[r2SCAN+rVV10] free-standing (101) slab of polar orthorhombic (Pca21) HfO2 with 8 cation layers, c as the polar axis, uptake of 1 NH3 per surface in a 36 Å² cell (remark: not checked against measurements; includes the effect of the field from its faces' net charge; it may have no barrier to the lower form; only metastable): excess stress per face along the cell's 5.01 Å edge (positive if tensile) = -3.02 N/m, excess stress per face perpendicular to the cell's 5.01 Å edge (positive if tensile) = 1.52 N/m, magnitude of the shear excess stress per face along the cell's 5.01 Å edge = 0.63 N/m